First-principles data

At the rev-vdW-DF2//r²SCAN+rVV10 level, an inhibitor layer of benzenethiol (bound by PhSH → C6H5S* + ½ H2) on bare tungsten(110) (supercell area of 1.48 nm²) (remark: r2SCAN+rVV10 missed its lab check on layers' densities and losses) shows a saturation coverage (until sites run out or further molecules gain over 2.0 eV less than the first) of 2.0 molecules per nm². At the RPBE//r²SCAN+rVV10 level, an inhibitor layer of p-toluidine (bound by toluidine → C7H8N* + ½ H2) on clean TiN (100) facet (supercell area of 1.78 nm²) (remark: r2SCAN+rVV10 missed its lab check on layers' densities and losses) shows a saturation coverage (until sites run out or further molecules gain over 0.8 eV less than the first) of 4.5 molecules per nm². At the optB88-vdW//r²SCAN+rVV10 level, an inhibitor layer of butanethiol (bound by BuSH → C4H9S* + ½ H2) on (0001) face of ruthenium with atomic oxygen adsorbed in one of every four hcp hollows (2×2 periodicity) (supercell area of 1.76 nm²) (remark: r2SCAN+rVV10 missed its lab check on layers' densities and losses) shows a saturation coverage (until sites run out or further molecules gain over 1.6 eV less than the first) of 5.7 molecules per nm². According to r²SCAN+rVV10, an inhibitor layer of 1-hexene (bound by BuCHCH2 → BuCHCH2*) on bare Mo(110) (1.54 nm² cell) (remark: this method missed its lab check on layers' densities and losses; another form of the layer is likelier) has a saturation coverage (until sites run out or further molecules gain over 0.7 eV less than the first) of 3.3 molecules per nm². At the RPBE//r²SCAN+rVV10 level, an inhibitor layer of butylphosphonic acid (bound by BuPO3H2 + OH* → PC4H10O3* + H2O) on disordered RuO2 adlayer on Ru(0001) with surface OH coverage of 3.8 per nm² (model of native RuOx on Ru) (supercell area of 1.57 nm²) (remark: r2SCAN+rVV10 missed its lab check on layers' densities and losses; its electronic state is in doubt; one patch of a glass that a learned potential made; sensitive to the site) shows a saturation coverage (until sites run out or further molecules gain over 1.5 eV less than the first) of 3.8 molecules per nm². According to ωB97M-V//r²SCAN+rVV10, an inhibitor layer of benzoic acid (bound by PhCOOH + OH* → C7H5O2* + H2O) on amorphous HfO2 with 6.7 OH per nm² (1.19 nm² cell) (remark: r2SCAN+rVV10 missed its lab check on layers' densities and losses; one patch of a glass that a learned potential made) has a saturation coverage (until sites run out or further molecules gain over 1.0 eV less than the first) of 5.0 molecules per nm². According to r²SCAN+rVV10, an inhibitor layer of ethanol (bound by EtOH + OH* → C2H5O* + H2O) on (0001) surface of wurtzite CoO bearing 5.7 bridging OH groups per square nanometre, representing cobalt native oxide (supercell area of 1.40 nm²) (remark: this method missed its lab check on layers' densities and losses) has a saturation coverage (until sites run out or further molecules gain over 0.9 eV less than the first) of 5.7 molecules per nm². According to HSE06-D3(BJ)//r²SCAN+rVV10, an inhibitor layer of (dimethylamino)trimethylsilane (bound by SiMe3(NMe2) → SiC4H12N* + CH3*) on clean amorphous Al2O3 (supercell area of 1.11 nm²) (remark: r2SCAN+rVV10 missed its lab check on layers' densities and losses; one more molecule would fit; one patch of a glass that a learned potential made) has a saturation coverage (until sites run out or further molecules gain over 0.6 eV less than the first) of 0.9 molecules per nm². According to rev-vdW-DF2//r²SCAN+rVV10, an inhibitor layer of bis(dimethylamino)dimethylsilane (bound by SiMe2(NMe2)2 → SiC4H12N* + C2H6N*) on distorted bare cubic TaN(100) surface (supercell area of 1.54 nm²) (remark: r2SCAN+rVV10 missed its lab check on layers' densities and losses; its electronic state is in doubt) has a saturation coverage (until sites run out or further molecules gain over 0.7 eV less than the first) of 1.3 molecules per nm².